DFT results

Ag(111) on top of MgF2(110) by r2SCAN+rVV10 with HSE06 band edges -> barrier height Φ_Bn 2.84 eV
VIr on ZnTe(001) by r2SCAN with HSE06 band edges (remark: this method failed its lab check) -> barrier height Φ_Bn 1.57 eV, barrier height Φ_Bp 0.39 eV
SrSi on 6H-SiC(0001) by r2SCAN with HSE06 band edges (remark: this method failed its lab check) -> barrier height Φ_Bn 0.58 eV, barrier height Φ_Bp 2.33 eV
ZrS3 monolayer in contact with As(0001) by r2SCAN+rVV10 with HSE06 band edges (remark: this method failed a lab check: a barrier's change between two contacts, against spectra) -> barrier height Φ_Bn 0.16 eV, barrier height Φ_Bp 1.864 eV
cubic MnS(100) contacted by TiSi2(010) (Cmcm) by r2SCAN+rVV10 with HSE06 band edges (remark: this method failed a lab check: a barrier's change between two metals on one substrate) -> barrier height Φ_Bn 1.62 eV, barrier height Φ_Bp 1.20 eV
pyrochlore La2Zr2O7(110) contacted by cubic ThN(100) by r2SCAN+rVV10 with HSE06 band edges (remark: this method failed a lab check: a barrier's change between two metals on one substrate) -> barrier height Φ_Bn 0.89 eV, barrier height Φ_Bp 4.65 eV
interfacial Cu interstitial in C54-TiSi2(111) on Si(001), 1.12×10¹⁴ cm⁻² by HSE06 (remark: another sort of site lies lower; an idealized interface; the same calculation in r2SCAN failed its lab check) -> Φ_Bn 0.58 eV, p-type SBH 0.57 eV
orthorhombic Ag2BaSnSe4(010) contacted by hexagonal TaSi2(0001) by r2SCAN+rVV10 with HSE06 band edges (remark: this method failed a lab check: a barrier's change between two metals on one substrate) -> barrier height Φ_Bn 0.64 eV, barrier height Φ_Bp 0.23 eV
Ta on AlSb(001) by r2SCAN with HSE06 band edges (remark: this method failed a lab check: a barrier's change between two contacts on one III–V crystal; this method failed a lab check: a barrier's change between two nitrides or other such compounds on Si or Ge) -> barrier height Φ_Bn 0.97 eV, barrier height Φ_Bp 0.60 eV
Gd3Si5 on diamond(100) by r2SCAN with HSE06 band edges (remark: this method failed its lab check; 4f levels left out) -> barrier height Φ_Bn 4.35 eV, barrier height Φ_Bp 0.95 eV
cubic Y2O3(110) contacted by tetragonal TiAl3(112) by r2SCAN+rVV10 with HSE06 band edges (remark: this method failed a lab check: a barrier's change between two metals on one substrate) -> barrier height Φ_Bn 1.81 eV, barrier height Φ_Bp 3.87 eV
Ta2Se on diamond(100) by r2SCAN with HSE06 band edges (remark: this method failed its lab check) -> barrier height Φ_Bn 3.95 eV, barrier height Φ_Bp 1.35 eV
GaP channel with an a-Pr2Si2O7 dielectric by r2SCAN with hybrid band edges (remark: a learned potential made the glass; this method failed its lab check; 4f levels left out) -> CBM of Pr2Si2O7 relative to GaP 2.136 eV, VBM of GaP relative to Pr2Si2O7 2.391 eV
Fd-3m TiW(110) [bcc (110)] on R-3c LaAlO3(10-14) by r2SCAN+rVV10 with HSE06 band edges (remark: this method failed a lab check: a barrier's change between two metals on one substrate) -> barrier height Φ_Bn 0.92 eV, barrier height Φ_Bp 4.32 eV
IrGa on β-Ga2O3(100) by r2SCAN with HSE06 band edges (remark: this method failed its lab check) -> barrier height Φ_Bn 0.69 eV, barrier height Φ_Bp 3.50 eV
perovskite PrScO3(101) contacted by AlB2-type YSi2(10-10) by r2SCAN+rVV10 with HSE06 band edges (remark: this method failed a lab check: a barrier's change between two metals on one substrate; 4f levels left out) -> barrier height Φ_Bn 1.85 eV, barrier height Φ_Bp 4.22 eV